{"formula": "LaPt2Al3", "sg": "P6/mmm, #191", "xc": "PET-OMAD-S (machine-learned potential)", "lowest ω_opt(Γ) (< 0 if imaginary) [cm^-1]": 78.04}
{"formula": "WVTe4", "sg": "P-6m2", "xc": "HSE06", "magnetization M [Bohr magnetons per atom]": 0.17}
{"formula": "LuAuSi", "sg": "P63/mmc, #194", "xc": "PBEsol", "calculated band gap E_g [eV]": 0.00}
{"formula": "Ni2As", "sg": "P4/nmm, #129", "case": "on the lattice of Cu2As", "xc": "HSE06", "calculated band gap E_g [eV]": 0.00}
{"formula": "ordered AuGa0.5Al0.5Se2", "sg": "I-42m, #121", "xc": "HSE06", "conduction-band effective mass [mₑ]": 0.06}
{"formula": "CaV2O6", "sg": "C2/m, #12", "case": "+0.5% uniaxial strain along [001]", "xc": "MACE-MPA-0 (machine-learned potential)", "remark": "doubtful: it relaxed to a cell whose proportions differ from the given one's by over 8%", "mean atomic volume [Å3/atom]": 16.2}
{"formula": "InBiTe2", "sg": "R3m, #160", "xc": "PBEsol", "mean atomic volume [Å3/atom]": 33.1}
{"formula": "Mo2GaC", "sg": "C2/m, #12", "xc": "r²SCAN", "mean atomic volume [Å3/atom]": 13.5}
{"formula": "27R-SiC", "case": "-0.8% biaxial strain in the (0001) plane", "xc": "HSEsol", "calculated band gap E_g [eV]": 2.84, "experiment": "unstrained SiC (4H, P63mc): band gap 3.23 eV (indirect)"}
{"formula": "ordered Zn0.25Hg0.75Te", "sg": "P-43m, #215", "xc": "r²SCAN", "ΔE_f [eV atom⁻¹]": -0.28}
{"formula": "ordered Ba0.5Sr0.5PbO3", "sg": "Imm2, #44", "xc": "PBEsol", "ΔE_f [eV atom⁻¹]": -1.78}
{"formula": "Fe3Pt6Mn2Ni", "sg": "C2/m, #12", "xc": "HISS", "remark": "not the ground state; doubtful: the cell isn't fully relaxed", "DOS within ~0.4 eV of E_F [states/eV per atom]": 0.215, "spin polarisation near the Fermi level [%]": -12.45, "largest on-site spin moment [μB]": 4.417, "ΔE_mix vs. Cmmm FePt2Ni and Cmmm FePt2Mn [meV per atom]": -20.12}
{"formula": "ordered Cs0.5K0.5CaP", "sg": "P4mm, #99", "xc": "TASK", "calculated minimum direct band gap [eV]": 3.094}
{"formula": "Li2AlRhO4", "sg": "P2/m, #10", "xc": "PBEsol", "conduction-band effective mass [mₑ]": 1.05}
{"formula": "Sr4AuGa", "sg": "P4/mmm, #123", "xc": "PBEsol", "second-order elastic constant C33 [GPa]": 27.95, "second-order elastic constant C44 [GPa]": 11.53, "Drude ħω_p (rms average over x, y and z) [eV]": 3.430, "intraband plasma frequency ω_p (E ∥ ab) [eV]": 3.507, "c-axis Drude plasma frequency [eV]": 3.272, "orientationally averaged ρλ figure of merit [10⁻¹⁶ Ω m²]": 19.49}
{"formula": "TaTiC2", "sg": "Pmmn, #59", "xc": "AM05", "DOS within ~0.2 eV of E_F [states/eV per atom]": 0.292}
{"formula": "Ti2Se3", "sg": "R-3c, #167", "case": "+1% biaxial strain in the (0001) plane", "xc": "PBEsol", "lowest ω_opt(Γ) (< 0 if imaginary) [cm^-1]": 85.48}
{"formula": "Y2PbSnO6", "sg": "R-3, #148", "case": "on the lattice of La2PbSnO6", "xc": "M06-SX", "calculated band gap E_g [eV]": 4.27}
{"formula": "FeAsF6", "sg": "R-3", "xc": "MACE-MPA-0 (machine-learned potential)", "remark": "not the ground state; doubtful: it relaxed to a cell whose proportions differ from the given one's by over 8%", "bulk modulus K [GPa]": 75}
{"formula": "B2NAs", "sg": "I-42d, #122", "xc": "LAK", "calculated band gap E_g [eV]": 2.75}
{"formula": "stannite Ag2CoSnS4", "case": "+1.6% biaxial strain in the (100) plane", "xc": "HISS", "largest on-site spin moment [μB]": 2.650, "strain energy [meV per atom]": 1.911, "average of the two in-plane principal stresses (tension taken as positive) [GPa]": 0.826}
{"formula": "Hg3S2Se", "sg": "Cmc21", "xc": "PBEsol", "ΔE_f [eV atom⁻¹]": -0.20}
{"formula": "TiWCN", "sg": "I41md, #109", "xc": "HSE06", "lowest ω_opt(Γ) (< 0 if imaginary) [cm^-1]": 63.08}
{"formula": "CaAl2Si2O8", "sg": "P-3", "xc": "r²SCAN", "density [g/cm3]": 2.767, "average distance from each atom to its closest neighbor [Å]": 1.694, "unit cell dimension a [Å]": 5.115, "c [Å]": 7.368, "mean Ca-site bond distance (CN = 6) [Å]": 2.431, "experiment": "CaAl2Si2O8 (feldspar, P-1): density 2.762 g/cm³"}
{"formula": "Pt5Sn2", "sg": "P4/mmm, #123", "xc": "WC", "DOS within ~0.2 eV of E_F [states/eV per atom]": 0.203}
{"formula": "Zr3C2", "sg": "C2/m, #12", "case": "on the lattice of Ti3C2", "xc": "HSE06", "DOS within ~0.2 eV of E_F [states/eV per atom]": 0.304}
{"formula": "SrSb2HfO6", "sg": "R3, #146", "xc": "r²SCAN", "ΔE_f [eV atom⁻¹]": -2.39}
{"formula": "InGa5BN7", "sg": "R3m, #160", "xc": "PET-OMAD-S (machine-learned potential)", "lowest ω_opt(Γ) (< 0 if imaginary) [cm^-1]": 51.99}
{"formula": "MgP2O6", "sg": "C2/m", "case": "on the lattice of MgAs2O6", "xc": "r²SCAN+D3(BJ)", "calculated band gap E_g [eV]": 5.27}
{"formula": "ZrTaHf2", "sg": "Fm-3m, #225", "xc": "r²SCAN", "DOS within ~0.2 eV of E_F [states/eV per atom]": 1.800, "average band velocity magnitude at E_F [10⁵ m/s]": 3.201}
{"formula": "SrNiAuCd", "sg": "R3m", "xc": "LDA", "DOS within ~0.2 eV of E_F [states/eV per atom]": 0.477, "average band velocity magnitude at E_F [10⁵ m/s]": 5.284}
{"formula": "Cu4TiTe4", "sg": "I-42m, #121", "case": "+1.5% uniaxial strain along [110], other dimensions held", "xc": "PBEsol", "lowest ω_opt(Γ) (< 0 if imaginary) [cm^-1]": 62.33}